Computed values

At the HSE06 level, In3TaO7 (P-1, triclinic) shows a theoretical band gap of 3.10 eV.
At the QSGW level, La4Bi2MgO4 (Cmce, orthorhombic) shows a theoretical band gap of 1.10 eV.
At the HSE06 level, MgGa2GeN4 (I-42m) shows a theoretical band gap of 3.43 eV.
According to r2SCAN+rVV10, Ti5Fe2Ru8Sn2Si3 (Cm, monoclinic) has a theoretical band gap of 0.09 eV.